Li2Co2Rh2Ga5 in Cmcm
functional: DFT (r2SCAN)
formation energy: -0.43 eV/atom

MnRhBe2 in Fm-3m, double counting: fixed, bands: pbesol, kelvin: 600
functional: PBEsol+DMFT at 600 K with a fixed double counting
magnetic ions' share of the states at the poorer edge of the gap by DMFT, taken as 0 if there is no gap or a wide band sets it: 0.00 %

Ti3Ag2Ge3 in P1
functional: DFT (r2SCAN)
calculated band gap: 0.00 eV

ZrO2 in P42/nmc, (102) surface
functional: DFT (r2SCAN)
surface energy: 1.46 J/m2
observed: ZrO2 (tetragonal, P42/nmc): mean surface energy 0.9 J/m² (nanostructure, surface enthalpy, nanocrystalline samples, area from XRD crystallite size, oxide melt solution calorimetry)